{"formula": "InGaZnO₄ quenched into the amorphous state at 3 K ps⁻¹", "case": "O atom (neighbours Ga at 1.88 Å (which has 4 O), Ga at 2.00 Å (5 O), In at 2.18 Å (5 O), In at 2.28 Å (5 O); 2.24 Å from the defect) at an O vacancy (charge 0; the missing O was bonded to 3 In; nearest metals In at 1.7 Å, In at 2.1 Å, In at 2.4 Å, Ga at 2.9 Å and Ga at 3.5 Å), 1 eV smearing, energy calibration from the experimental ZnO peak position", "xc": "LAK with a full core hole on r2SCAN geometries", "remark": "such values missed their lab check; a learned potential made the glass", "leading-edge position of the O K-edge XAS at σ_abs = 0.25 Mb [eV]": 531.94, "O K-edge XAS centroid (528–548 eV) [eV]": 538.60, "O K-edge NEXAFS peak position (1st of 4) [eV]": 534.2, "absorption peak position E_peak at the O K edge (peak 2 of 4) [eV]": 536.6, "E_peak (O K-edge absorption, peak 3 of 4) [eV]": 538.3, "O K-edge XAS peak position (4th of 4 peaks) [eV]": 542.0}
{"formula": "amorphous 2:3:1 indium-gallium-zinc oxide", "case": "O atom (neighbours Ga at 1.86 Å (which has 4 O), Zn at 1.91 Å (4 O), In at 2.11 Å (5 O)), defect-free, melt-quenched sample 7, broadened by 1 eV, energy scale aligned to the experimental peak of ZnO", "xc": "r2SCAN with half a core hole", "remark": "such values missed their lab check; a learned potential made the glass", "leading-edge position of the O K-edge XAS at σ_abs = 0.25 Mb [eV]": 532.18, "O K-edge XAS centroid (528–548 eV) [eV]": 538.97, "O K-edge NEXAFS peak position (1st of 3) [eV]": 534.7, "absorption peak position E_peak at the O K edge (peak 2 of 3) [eV]": 537.1, "E_peak (O K-edge absorption, peak 3 of 3) [eV]": 546.3}
{"formula": "amorphous In-Ga-Zn oxide (In:Ga:Zn = 1:2:1)", "case": "O atom (neighbours Ga at 1.82 Å (which has 4 O), Ga at 1.88 Å (4 O), In at 2.15 Å (5 O)), defect-free, quenched sample 7, 1 eV broadening, energy scale calibrated to ZnO's measured peak", "xc": "LAK with a full core hole on r2SCAN geometries", "remark": "such values missed their lab check; a learned potential made the glass", "leading-edge position of the O K-edge XAS at σ_abs = 0.25 Mb [eV]": 532.20, "O K-edge XAS centroid (528–548 eV) [eV]": 538.65, "O K-edge NEXAFS peak position (1st of 4) [eV]": 533.4, "absorption peak position E_peak at the O K edge (peak 2 of 4) [eV]": 537.1, "E_peak (O K-edge absorption, peak 3 of 4) [eV]": 540.1, "O K-edge XAS peak position (4th of 4 peaks) [eV]": 545.0}
{"formula": "amorphous 1:1:4 indium-gallium-zinc oxide", "case": "O atom (neighbours Ga at 1.92 Å (which has 4 O), Zn at 1.96 Å (4 O), Zn at 2.03 Å (3 O), Zn at 2.15 Å (5 O); 2.89 Å from the defect) at an O vacancy (charge 0; the missing O was bonded to 1 Ga and 2 Zn; nearest metals Ga at 1.5 Å, Zn at 1.7 Å, Zn at 2.2 Å, Zn at 3.1 Å and Zn at 3.2 Å), 1 eV smearing, energy calibration from the experimental ZnO peak position", "xc": "r2SCAN with half a core hole", "remark": "such values missed their lab check; a learned potential made the glass", "leading-edge position of the O K-edge XAS at σ_abs = 0.25 Mb [eV]": 531.83, "O K-edge XAS centroid (528–548 eV) [eV]": 538.85, "O K-edge NEXAFS peak position (1st of 2) [eV]": 535.5, "absorption peak position E_peak at the O K edge (peak 2 of 2) [eV]": 537.1}
{"formula": "amorphous oxide of In and Zn in the atomic ratio 1:5", "case": "O atom (neighbours Zn at 1.91 Å (which has 4 O), Zn at 1.93 Å (4 O), In at 2.02 Å (5 O)), defect-free, melt-quenched sample 6, broadened by 1 eV, energy scale aligned to the experimental peak of ZnO", "xc": "r2SCAN with half a core hole", "remark": "such values missed their lab check; a learned potential made the glass", "leading-edge position of the O K-edge XAS at σ_abs = 0.25 Mb [eV]": 531.04, "O K-edge XAS centroid (528–548 eV) [eV]": 538.86, "O K-edge NEXAFS peak position (1st of 4) [eV]": 533.8, "absorption peak position E_peak at the O K edge (peak 2 of 4) [eV]": 537.2, "E_peak (O K-edge absorption, peak 3 of 4) [eV]": 540.4, "O K-edge XAS peak position (4th of 4 peaks) [eV]": 546.8}
{"formula": "amorphous oxide of In and Ga in the atomic ratio 3:1", "case": "O atom (neighbours Ga at 1.87 Å (which has 4 O), Ga at 1.94 Å (3 O), In at 2.21 Å (6 O); 3.27 Å from the defect) at an O vacancy (charge 0; the missing O was bonded to 2 In and 2 Ga; nearest metals Ga at 1.5 Å, Ga at 1.7 Å, In at 2.5 Å, In at 2.7 Å and In at 3.6 Å), 1 eV smearing, energy calibration from the experimental ZnO peak position", "xc": "LAK with a full core hole on r2SCAN geometries", "remark": "such values missed their lab check; a learned potential made the glass", "leading-edge position of the O K-edge XAS at σ_abs = 0.25 Mb [eV]": 532.16, "O K-edge XAS centroid (528–548 eV) [eV]": 538.55, "O K-edge NEXAFS peak position (1st of 3) [eV]": 534.2, "absorption peak position E_peak at the O K edge (peak 2 of 3) [eV]": 540.5, "E_peak (O K-edge absorption, peak 3 of 3) [eV]": 545.1}
{"formula": "amorphous oxide of In and Ga in the atomic ratio 1:2", "case": "O atom (neighbours Ga at 1.82 Å (which has 4 O), Ga at 1.91 Å (5 O), In at 2.12 Å (6 O)), defect-free, melt-quenched sample 6, broadened by 1 eV, energy scale aligned to the experimental peak of ZnO", "xc": "r2SCAN with half a core hole", "remark": "such values missed their lab check; a learned potential made the glass", "leading-edge position of the O K-edge XAS at σ_abs = 0.25 Mb [eV]": 532.06, "O K-edge XAS centroid (528–548 eV) [eV]": 539.49, "O K-edge NEXAFS peak position (1st of 3) [eV]": 534.6, "absorption peak position E_peak at the O K edge (peak 2 of 3) [eV]": 538.5, "E_peak (O K-edge absorption, peak 3 of 3) [eV]": 541.0}
{"formula": "amorphous Ga-Zn oxide (Ga:Zn = 2:1)", "case": "O atom (neighbours Ga at 1.82 Å (which has 4 O), Ga at 1.89 Å (5 O), Zn at 2.09 Å (4 O)), defect-free, quenched sample 3, 1 eV broadening, energy scale calibrated to ZnO's measured peak", "xc": "r2SCAN with a full core hole", "remark": "such values missed their lab check; a learned potential made the glass", "leading-edge position of the O K-edge XAS at σ_abs = 0.25 Mb [eV]": 532.15, "O K-edge XAS centroid (528–548 eV) [eV]": 539.07, "O K-edge NEXAFS peak position (1st of 3) [eV]": 534.0, "absorption peak position E_peak at the O K edge (peak 2 of 3) [eV]": 539.4, "E_peak (O K-edge absorption, peak 3 of 3) [eV]": 542.7}